Calculated properties

[RPBE on rescaled r²SCAN geometries] one additional O atom incorporated in an amorphous W39Si23N38 matrix, in one cell, at the highest saddle of the easiest endless path, with nearby atoms Si 1.78, Si 1.89, W 2.44 Å away, without zero-point energy (remark: not checked against measurements; for H in metallic glasses such barriers are mostly above the measured ones; a learned potential made the glass): permeation activation energy (per atom, referenced to gas-phase triplet O2) = -0.32 eV, activation energy for diffusion = 3.39 eV
[HSE06 on r²SCAN geometries] non-crystalline In-Zn oxide of metal composition In:Zn = 2:1, O atom (bonded to 2 In and 2 Zn; to 1 In and 2 Zn without the defect; 3.53 Å from the defect) at an O vacancy holding one H (charge +1; as H on metal; the missing O was bonded to 2 In and 1 Zn; nearest metals Zn at 1.8 Å, In at 2.1 Å, In at 2.6 Å, In at 3.7 Å and Zn at 3.8 Å) (remark: such values missed their lab check; a learned potential made the glass; includes a lasting rearrangement of the glass): ¹⁷O QCC (C_Q) = 5.45 MHz
[r²SCAN+rVV10] otherwise hydrogen-covered germanium (001)-(2×1) surface, reaction Br* + H* → HBr(g) (recombinative desorption) at neighbouring atoms of two dimers in one row (Ge-Br and Sn-H), 2.56 nm² cell: ΔE_ZPE of the reaction, with the products at infinite separation = -0.05 eV
[r²SCAN+rVV10//rev-vdW-DF2] reaction 7 Ti5Si3(s) + SiH3N(CH3)2(g) → 11/2 Ti5Si4(s) + 9/2 TiH2(s) + 2 TiC(s) + TiN(s) (remark: not checked against measurements): ΔEel for the reaction = -10.08 eV, ΔrG at 200 °C, pi = 1 bar for every gas = -8.89 eV, ΔrG at 300 °C, pi = 1 bar for every gas = -8.56 eV, ΔrG at 400 °C, pi = 1 bar for every gas = -8.21 eV
[PBEsol ΔSCF on r²SCAN geometries] amorphous Al2O3 between Mo(110) electrodes with 6.2 more O per nm², O atom (bonded to 1 B at 1.37 Å and 1 Al at 1.77 Å with an angle of 119°; bonded to the added B; 2.5 Å into the amorphous Al2O3 from the electrode's outer plane) at interstitial B (1.2 Å outside the electrode's outer plane) in a stack (remark: atoms' shifts narrowly missed their lab check; one small model of the interface; the stack has a lower, rebuilt form; includes a wider rearrangement of the stack; atoms move off their sites; the oxide's binding energies are probably too high): O 1s BE (vs. EF, calibrated to one measured line) = 531.41 eV
[HSE] MgO [Fm-3m], Rh on Mg's site, charge +2, spin 1/2, about D4h symmetry, nucleus: Rh with 6 O at 1.99 to 2.04 Å, part of the defect and with the most spin: atomic spin population (Voronoi partitioning) = 0.726 electrons, s-projected spin magnetization within the atom's PAW sphere = 0.003 electrons, l = 1 component of the spin population in the atom's PAW sphere = 0.002 electrons, atomic d spin population ρd (PAW sphere) = 0.716 electrons
[transition-state theory on PBEsol with r²SCAN+rVV10's prefactor] a single Ag adatom on monolayer MoS2 under 1.5% of biaxial tension (remark: the same calculation in r2SCAN+rVV10 missed its lab check on barriers; only a scale, as the barrier is under 3 kT): per-path rate constant for hopping in the lowest-barrier direction at 100 °C = 7.9e+10 s⁻¹, per-path rate constant for hopping in the lowest-barrier direction at 250 °C = 1.6e+11 s⁻¹, per-path rate constant for hopping in the lowest-barrier direction at 400 °C = 2.3e+11 s⁻¹
[DD-r²SCAN] monoclinic ZrO2 [P21/c, monoclinic], La replacing Zr complexed with a H interstitial defect (La(Zr)–H(i)), in its lowest form at each charge (remark: not checked against measurements): lowest principal elastic dipole moment at charge 0 (positive sign: defect expands the lattice) = 17.1 eV, P2 (q = 0), elastic dipole tensor eigenvalue with P1 ≤ P2 ≤ P3 (positive for expansion) = 23.3 eV, P1 in the 0 charge state (elastic dipole principal values ordered P1 ≥ P2 ≥ P3, positive for dilatation of the crystal) = 24.8 eV
[rev-vdW-DF2] OH-terminated 4H-SiC(0001) (one OH per surface Si atom), band of the rock of CH3 bonded to Si (mixed with the Si-O stretch of OH bonded to Si; the highest in wavenumber of 3 such; 3 modes per cell) at the reacting site after the step O-H* + SiMe3(NMe2) → O-SiMe3* + HNMe2, 1.0 nm² cell (remark: an idealized termination; the product may have lower forms): intensity-weighted average harmonic wavenumber = 831 1/cm
[GGA-PBEsol] α-cristobalite SiO2(101) with a single-silanol density of 4.9 nm⁻², band of the rock of CH3 bonded to N (the 2nd highest in wavenumber of 3 such; 3 modes per cell) at the reacting site after the step La-O-H* + Hf(NMe2)4 → La-O-Hf(NMe2)3* + HNMe2 (earlier: LaCp3 binds at O-H and loses Cp as CpH, then H2O replaces the grafted group's Cp with OH, releasing CpH (twice)), 1.6 nm² cell (remark: not checked against measurements; another conformer than in r2SCAN+rVV10; other bonds also changed, which the equation doesn't show; the product may have lower forms; rough, from few k-points): infrared band strength per cell, summed over the two in-plane axes = 8.7 km/mol
[r²SCAN+rVV10//rev-vdW-DF2] the reaction Ni(iPr-dad)* → Ni(CH3CH(CH2)NCHCHNCH(CH3)CH3)* + H* on Al-terminated NiAl(100), iPr-dad: 1,4-diisopropyl-1,4-diazabutadiene (remark: this method puts whole depositions too far uphill): reaction energy at infinite separation of the adsorbed species = -0.81 eV
[LDA + Landauer transport] Mn solute at the hcp Ru (21-31) twin boundary, substituting for Ru, 3.21 solute atoms per nm² (remark: the same calculation in r2SCAN missed its lab check on pure metals' clean boundaries; the functionals differ widely on the added resistance; what a magnetic solute adds depends strongly on the functional; may not be converged): added area-specific resistance vs. the undoped boundary = 0.039 fΩ m², specific resistance (resistance × area) = 0.798 fΩ m², electron reflection coefficient R (mean) = 54.7 %, Landauer–Büttiker conductance per unit area = 0.6856 ×10¹⁵ S/m²